Computed values

[DFT (PBE)] BaSb2O6 (P-31m), neutral Sb vacancy, 27-atom cell, from the pure elements (remark: doubtful: it includes the strain energy of another functional's geometry): defect formation energy = 11.16 eV
[SCAN] GeSi₂ (Cm), neutral germanium self-interstitial, Ge-rich limit, 36-atom supercell (remark: doubtful: it includes the strain energy of another functional's geometry): defect formation energy = 3.49 eV
[LAK] marcasite RuP₂, neutral phosphorus self-interstitial, Ru-rich limit, 24-atom supercell (remark: doubtful: it includes the strain energy of another functional's geometry): defect formation energy = 6.39 eV
[MACE-MPA-0 (machine-learned potential)] Ga₄P₂AsSb (I-4), neutral antimony on the phosphorus site (site 2 of 2), 32-atom supercell, elemental reference states: defect formation energy = 0.87 eV